Crystal  Space group  System  lab value  Theory  Remark  Electron effective mass m* [mₑ]
ScSi2TaO8  I-4m2  -0.75% biaxial strain in the (110) plane  -  rSCAN  -  1.73
β-quartz silica  -  +0.5% uniaxial strain along [0001]  SiO2 (amorphous): electron mass = 0.5 m_e (film, tunnelling effective mass, thermally grown thin oxide, Fowler-Nordheim tunnelling)  r²SCAN  -  0.52
Sn3Pb5Se7Te  Pm  -  -  TASK  doubtful  0.21
ordered Sc0.5Al0.5N  P4/mmm  -  -  SCAN  -  0.28
Sn2GeSiO8  Cmm2  -  -  GGA-PBE  -  0.24
NaK3H4  Pmmm  -  -  GGA-PBE  -  0.51
YScGaN3  I4mm  on the lattice of YScAlN3  -  optB86b-vdW  -  0.26
CdZnSSe  P3m1  -  -  r²SCAN+rVV10  -  0.14
lithium phosphate  Pmn21  on the lattice of Li3VO4  -  GGA-PBE  -  0.61
ScSbSe2Te  -  2D form  -  GGA-PBE  -  0.17
MgZnO2  Pmn21  +1% uniaxial strain along [010]  -  GGA-PBE  -  0.28
AgBiSeTe  R3m  -  -  rSCAN  doubtful: the k-points may have missed a band edge, or a crossing of bands  0.34
Cd7S3Se2Te2  Imm2  -  -  GGA-PBE  -  0.07
Sc2Ge2Te5  P-3m1  -  -  LDA  -  0.45
Li6O2ClBr  P4/mmm  +1% biaxial strain in the (001) plane  -  r²SCAN  -  0.44
cubic perovskite AlLaO3  -  -  -  r²SCAN+rVV10  -  0.54
ScGaAl4N6  P3m1  -  -  GGA-PBE  -  1.02
AlBNAs  P-6m2  -0.5% biaxial strain in the (0001) plane  -  LDA (VWN)  -  0.24
GeTi2O6  C222  -  -  r²SCAN  doubtful  1.58
Cs2Au2Br5Cl  Fmm2  -  -  GGA-PBE  -  0.26
K3CuCr2O8  P-3m1  -  -  GGA-PBE  -  2.28
Ba2TiSnO6  P4/mmm  +1% biaxial strain in the (001) plane  -  GGA-PBE  -  0.28
ScInGa2O6  R3  -0.75% biaxial strain in the (0001) plane  -  GGA-PBEsol  -  0.30
Hf2TiS3Se3  P3m1  -  -  rSCAN  -  0.84
BiSbSe2Te  R3m  -  -  GGA-PBE  -  0.12
SbTiNbO6  P-1  -1% biaxial strain in the (001) plane  -  r²SCAN  doubtful  2.39
silver bifluoride  R-3m  -  -  GGA-PBEsol  -  0.56
RbKMg2F6  Fm-3m  -  -  GGA-PBE  -  0.50
Sr2ZrTiO6  I4/m  -0.75% uniaxial strain along [110]  -  r²SCAN  doubtful  0.79
TiSiC2  P3m1  -  -  r²SCAN  -  0.29
Ca3ZnO4  Pmm2  -  -  GGA-PBEsol  -  0.36
HfSn3O8  P2  on the lattice of HfTi3O8  -  SCAN  -  0.33